First-principles data

Crystal; Symmetry; Theory; Magnetic moment [Bohr magnetons per atom]
FeAu; P4/mmm, No. 123; r²SCAN; 1.56